| formula | system | functional | remark | infrared intensity gained (per cell, as that of one line of the same height) [km/mol] |
|---|---|---|---|---|
| hydroxylated (101) face of α-cristobalite SiO₂ with 4.9 OH nm⁻² present as single silanols | gain peak (mostly the bend of OH bonded to Si) in the infrared difference spectrum (after less before, reacting groups only, field normal to the surface, 20 cm-1 line width) of the step O-SiMe3* + ZrCp(NMe2)3 → O-Zr(C5H5)(NMe2)2* + SiMe3(NMe2) (earlier: SiMe3(NMe2) binds at O-H and loses NMe2 as HNMe2), cell covering 1.6 square nanometres | r2SCAN+rVV10 | not checked against measurements; the product may have lower forms | 65 |